DFT results

MnCr₂O₈ (P-3, No. 147), 120° spin-spiral state by hybrid DFT (HSE06) → calculated band gap 2.87 eV
Ru₄CoAu₄ (I4/mmm, No. 139), (100)-plane biaxial strain: -3.6% by HISS → calculated band gap 0.00 eV
Pb₂TiBiSe₆ (R-3, No. 148) by PBEsol+DMFT → calculated band gap 0.00 eV
PtSn₂Ta₂S₁₀ (P-3m1, No. 164) by sX-LDA → calculated band gap 0.00 eV
WO3 (P4/nmm) by DFT (PBEsol) → calculated band gap 0.57 eV [experimental value: WO3 (P21/c): band gap 2.7 eV (indirect)]
Sc₂CoVO₆ (R3, No. 146) by hybrid DFT (HSE06) (remark: doubtful) → calculated band gap 0.00 eV
TiSnTe₄ (Cmc2₁, No. 36), at the lattice parameters of HfSnTe₄ by hybrid DFT (HSE06) → calculated band gap 0.69 eV
Li₂TlICl₂ (I-42m, No. 121) by DD-PBE0 → calculated band gap 4.84 eV
ZnTl3AsSe4 (P1), -1% biaxial strain in the (001) plane by PBEsol+D3(BJ) (remark: doubtful: the gap is so narrow that the bands may be crossed or inverted) → calculated band gap 0.14 eV
AlNi2Cu5 (C2/m) by AM05 → calculated band gap 0.00 eV
NbV₄Co (F-43m, No. 216) by HISS → calculated band gap 0.00 eV
C₁₀H₁₈Br₂N₄S₂Sn (P-1, No. 2), at 6 gigapascals by HSE06+D3(BJ) → calculated band gap 4.42 eV
KRbMnF₅ (Pmmm, No. 47) by hybrid DFT (HSE06) → calculated band gap 3.00 eV
GeSiO3 (P2/c) by hybrid DFT (HSE06) → calculated band gap 4.50 eV
Ga4NP2As (P3m1), on the lattice of Al4NP2As by mBEEF → calculated band gap 0.00 eV
CrSi2 (Fddd), +3.38% shear strain between [010] and [100] by WC (remark: doubtful) → calculated band gap 0.00 eV [experimental value: unstrained CrSi2 (P6222): band gap 0.36 eV (single crystal, indirect, optical)]
Sn2As2Se5 (P-3m1), P-3m1 order with 14% unlike pairs by hybrid DFT (HSE06) → calculated band gap 0.00 eV
BaSr₂Ti₃O₉ (P4/mmm, No. 123), biaxially strained by +1% in the (100) plane, cell otherwise fixed by DFT (PBEsol) → calculated band gap 1.76 eV
Zr₆GeSb₂ (P-62m, No. 189), P-62m chemical order, 42% hetero-pairs by rSCAN → calculated band gap 0.00 eV
CsSrCO3F (P-6m2), -3% biaxial strain in the (11-20) plane, other dimensions held by DFT (r2SCAN) → calculated band gap 5.06 eV
RhIn2 (I4/mcm) by hybrid DFT (HSE06) → calculated band gap 0.00 eV
europium diselenide (EuSe₂) (P4/nmm, No. 129), at the lattice parameters of LaSe₂ by PBEsol+SOC → calculated band gap 0.00 eV
Li4HF3 (Pm-3m), +1.5% uniaxial strain along [111], other dimensions held by hybrid DFT (HSE06) → calculated band gap 8.53 eV
indium bismuthide (InBi) (Fm-3m, No. 225) by r2SCAN+rVV10 → calculated band gap 0.00 eV